* Zr₂Ru₅SnSi₂ (P4/mbm): r²SCAN real part of the dielectric function at 633 nm 15, dielectric loss factor ε″ at 633 nm wavelength 22
* K₃Ca₂RuO₆ (C2/m): r2SCAN shifted to the HSE06 gap direct absorption onset at α = 1 μm⁻¹ 3.18 eV, theoretical absorption onset relative to the band gap 0.09 eV, direct absorption onset at α = 10 μm⁻¹ 3.26 eV, optical absorption coefficient for vertical transitions at a wavelength of 589 nm 0.00 per μm, theoretical maximum power conversion efficiency of a 0.5 μm thick solar cell from direct absorption 1.9 %
* CaN₂I₂ (C2/m): r2SCAN+rVV10 nearest-neighbour N–N distance 1.09 Å, first-neighbor distance r(Ca–I) 3.13 Å
* Rb₂BiNpS₄ (P2/m): r2SCAN+rVV10 mean atomic volume 28.6 Å³ per atom
* RaSrMnWO₆ (F4̄3m): r2SCAN+U magnetic moment per atom 0.00 Bohr magnetons per atom
* W₃MnIr₄ (I4/mmm), 193Ir Mössbauer effect: r²SCAN iridium isomer shift referenced to metallic iridium 0.80 mm/s
* MgHf₂Nb₃N₆ (C2/m): r²SCAN absorption cross section per unit volume of a small sphere in water from 400 to 700 nm 27 μm²/μm³, absorption cross section per unit volume of a small sphere in water from 700 to 1350 nm 3.5 μm²/μm³
* K₃Sc₃ZrS₈ (R3̄m): r²SCAN E above hull 1 meV atom⁻¹, atomization energy per atom 4.94 eV per atom, mass density 2.73 g/cm3
* ZrTaTe4 (P-3m1): r2SCAN+rVV10 ε″ (interband, 3 eV) 6.7, ε″ (interband, 5 eV) 11
* Y₆MgIn (P4/mmm): r²SCAN absorption cross section per unit volume of a small sphere in water from 400 to 700 nm 26 μm²/μm³, absorption cross section per unit volume of a small sphere in water from 700 to 1350 nm 5.7 μm²/μm³
* Ba2MnScO6 (Fm-3m): r2SCAN+U CIE 1976 lightness 44, CIE a* 2, yellowness (b*) -9, chroma in the CIE L*a*b* colour space 9
* BaSrRh2Sn2 (P4mm): r²SCAN ε″ (interband, 0.5 eV) 22, ε″ (interband, 0.75 eV) 14, ε″ (interband, 1 eV) 10, ε″ (interband, 1.25 eV) 17, ε″ (interband, 1.5 eV) 23, ε″ (interband, 2 eV) 12
* Cs₂Be₂S₃ (C2/c): r2SCAN+rVV10 elastic stiffness C44 10.3 GPa, elastic stiffness C55 10.2 GPa, elastic stiffness C66 4.4 GPa, elastic stiffness C15 5.9 GPa, elastic stiffness C25 0.6 GPa, elastic stiffness C35 -1.9 GPa
* ScNbNi₄Al₂ (P4/mmm): r²SCAN Al 3p electron count per atom (filled states) 2.6, occupied Al 3p band centre relative to EF -3.38 eV
* HfZr₃Ti (Cmcm): r²SCAN density of states at the Fermi level with spin-orbit coupling 1.06 per eV per atom, cohesive energy including spin-orbit coupling 5.43 eV per atom
* PaTcH₅ (Immm): r²SCAN H 1s electron count per atom (filled states) 1.0, occupied H 1s band centre relative to EF -5.76 eV
* Li3Y2ScTe6 (C2/m): r2SCAN+rVV10 me* 0.48 mₑ
* Ba₂CuAu₃Bi₄ (P4̄m2): r2SCAN+rVV10 average atomic basin volume of barium from Bader analysis 28.3 Å^3, average atomic basin volume of copper from Bader analysis 18.7 Å^3, average atomic basin volume of gold from Bader analysis 27.9 Å^3, average atomic basin volume of bismuth from Bader analysis 29.8 Å^3
* HfZn₂Al (P4/mmm): r²SCAN density of states at the Fermi level with spin-orbit coupling 0.27 per eV per atom, cohesive energy including spin-orbit coupling 3.50 eV per atom
* Hf₂PdPt₃ (Pmc2₁): r²SCAN electric field gradient Vzz at Pd -6.61 ×10²¹ V/m², (Vxx − Vyy)/Vzz at the Pd site 0.57, magnitude of CQ(Pd) 105 MHz, highest pure quadrupole resonance frequency of palladium 30.0 MHz
* MnNpBr₆ (R3̄): HSE06 theoretical minimum direct band gap 2.48 eV
* Cs₃Na₂UCl₉ (P3̄m1): r2SCAN+U magnetic moment per atom 0.13 Bohr magnetons per atom
* Ni₅RhZn₄ (P4/mmm): r²SCAN reflectivity at 450 nm 54 %, reflectivity at 550 nm 64 %, reflectivity at 633 nm 68 %, reflectivity at 650 nm 68 %
* BaLuCuTe₂Se (Cmcm): r2SCAN+rVV10 mean Bader effective charge QB of Ba 1.41 e, mean Bader effective charge QB of Lu 1.84 e, mean Bader effective charge QB of Cu 0.25 e, mean Bader effective charge QB of Te -1.15 e, mean Bader effective charge QB of Se -1.20 e
* Sr₂BiTe (Cmcm): r2SCAN+rVV10 Te 5p electron count per atom (filled states) 5.4, occupied Te 5p band centre relative to EF -2.72 eV
* Y₅Sc₃ (Cmmm): r²SCAN maximum integrated spin magnetization within an atomic sphere 0.75 μB
* La3SbO3 (C2/m): r²SCAN bulk modulus B 86 GPa
* (NH4)2C4O4 (C2/m): r2SCAN+rVV10 first-neighbor distance r(H–N) 1.03 Å, nearest-neighbour C–C distance 1.21 Å, first-neighbor distance r(C–O) 1.26 Å
* Ba₅Nb₃O₃F₂₀ (P6₃/m): r²SCAN Ba 5p electron count per atom (filled states) 6.0, occupied Ba 5p band centre relative to the VBM -8.68 eV, Nb 4d electron count per atom (filled states) 2.3, occupied Nb 4d band centre relative to the VBM -2.90 eV, O 2p electron count per atom (filled states) 4.8, occupied O 2p band centre relative to the VBM -0.47 eV
* CsScTe₃O₈ (P1̄): r²SCAN mean Bader effective charge QB of Cs 0.90 e, mean Bader effective charge QB of Sc 2.17 e, mean Bader effective charge QB of Te 2.33 e, mean Bader effective charge QB of O -1.26 e
* CaYMgZn (F-43m): r²SCAN Drude plasma frequency 4.44 eV, RMS Fermi velocity 5.19 ×10⁵ m/s, electrical resistivity times electron MFP 13.6 ×10⁻¹⁶ Ω m²
* CaFe2Sb2(PO4)6 (R-3): r2SCAN+U valence-band separation Ev1 − Ev2 within the VBM spin channel 0.00 eV